crystal & system & method & remark & log10 of the surface reaction rate constant in s⁻¹, starting from the adsorbed state, at 300 °C \\
\hline
α-cristobalite SiO$_{2}$(101) surface with a single-silanol density of 4.9 nm⁻² & reaction O-Mn(C5H5)* + H2O → O-Mn(OH)* + CpH (co-reactant's ligand exchange; following O-H* + MnCp2 → O-Mn(C5H5)* + CpH; the grafted Mn is bonded to one O and one OH of the surface), A = 1.63 nm² per surface cell & transition-state theory on RPBE//r²SCAN+rVV10 & r2SCAN+rVV10 missed its lab check on barriers; a lower path may exist; the reference surface isn't in its lowest form; the reference surface relaxed to a lower form & 9.5 \\